First-principles data

* In₆Sn (C2/m): SCAN theoretical band gap E_g 0.00 eV
* BiGe₂SbS₅, ultrathin sheet, +2.25% biaxial strain in its plane: HSEsol theoretical band gap E_g 0.81 eV
* Ca6O4SeS (P-3m1): DFT (PBEsol) theoretical band gap E_g 0.99 eV
* SnSi₂Ge₃ (I-4m2), +2% biaxial strain in the (001) plane: DFT (PBE) theoretical band gap E_g 0.00 eV
* Ti₂VMoN₂ (Imm2), +2% uniaxial strain along [010], other dimensions held: DFT (PBEsol) theoretical band gap E_g 0.00 eV
* Mg2Hg2OF6 (Pmmn): PBE+D3(BJ) theoretical band gap E_g 2.02 eV
* Cs6AuCuO2 (P-6m2), +0.5% biaxial strain in the (0001) plane: RPBE+D3 theoretical band gap E_g 1.64 eV
* β-quartz SiO₂, +1% biaxial strain in the (0001) plane: HSE06@PBE theoretical band gap E_g 7.35 eV; vs experiment: unstrained SiO2 (amorphous, fused silica): band gap = 9.0 eV (298 K)
* MnPtNi₂ (Pmm2), -2% biaxial strain in the (001) plane: DFT (PBEsol) theoretical band gap E_g 0.00 eV
* Nb3WO8 (Cmmm): WC theoretical band gap E_g 0.00 eV
* Ru₂Al₉ (P2₁/c): AM05 theoretical band gap E_g 0.00 eV
* HgZnS2 (P3m1), on the lattice of HgZnSe2: hybrid DFT (HSE06) theoretical band gap E_g 1.00 eV
* TiTa₂Nb₃N₆ (P3m1), +1.6% biaxial strain in the (0001) plane: rev-vdW-DF2 theoretical band gap E_g 0.00 eV
* Pb3Ti2SnO9 (Pm), +2% biaxial strain in the (001) plane, other dimensions held: PBE+U theoretical band gap E_g 2.37 eV
* Si6GeC5 (P31m), +2% biaxial strain in the (0001) plane: HSE06@PBE theoretical band gap E_g 2.17 eV
* Sb3AsSe3 (R3m), +1.2% uniaxial strain along [1-100]: hybrid DFT (HSE06) theoretical band gap E_g 1.32 eV
* CoF2 (P42/mnm), -2.4% biaxial strain in the (001) plane: DFT (PBE) theoretical band gap E_g 0.54 eV
* La₂Ni₅Cu₅ (Amm2): optB88-vdW theoretical band gap E_g 0.00 eV
* TiCo6Ge6 (P6/mmm): DFT (PBE) theoretical band gap E_g 0.00 eV
* Ga₅AlAs₆ (Cm), +1% biaxial strain in the (001) plane: DFT (PBE) theoretical band gap E_g 0.21 eV
* CsRbZrI₆ (F-43m): HSE03 theoretical band gap E_g 2.36 eV
* ZrHf₃Si₂Ge₂ (Pm): revPBE theoretical band gap E_g 0.00 eV
* Hf4Sn2SiGeO16 (P-4m2): rSCAN theoretical band gap E_g 3.88 eV
* Bi₂Sb₂Se₃Te₃ (Cm): PBE+D3(BJ) (remark: doubtful: the gap is so narrow that the bands may be crossed or inverted) theoretical band gap E_g 0.14 eV